First-principles data

compound	case	functional	remark	result
Ru substituting for Ti at the coincidence interface of C54 TiSi2(001) with Si-terminated 3C-SiC(111)	in place of Ti, 1.5 Å from the interface plane, 0.59 nm² per solute atom, 3:7 surface-cell supercell match, 10.7° in-plane twist, strain of 1.6% and 1% applied to SiC, a < b < c	DFT-r2SCAN	not checked against measurements; an idealized interface, with no sites tried inside the SiC	solute binding energy relative to a substitutional site in bulk TiSi2, negative if bound 0.00 eV
Ta_Si at the (131) twin boundary in C54 TiSi2	A = 0.73 nm² per solute, unit cell set with c > b > a	DFT-PBEsol	not checked against measurements	min E_seg vs. substitutional solute in bulk TiSi2 (E_seg < 0: segregation favored) -0.99 eV
Co substituting for Ti at the coincidence interface of C54 TiSi2(001) with Ta-terminated WC-type TaN(0001)	one solute atom per 1.38 nm², matched at 7:19 surface cells, rotated by 4.2°, TaN strained by -1.2% and -1.8%, with a the shortest axis and c the longest	DFT-r2SCAN	not checked against measurements; an idealized interface, with no sites tried inside the TaN; may depend strongly on the coverage; the host has moments that may be an artifact	min E_seg vs. substitutional solute in bulk TiSi2 (E_seg < 0: segregation favored) -1.82 eV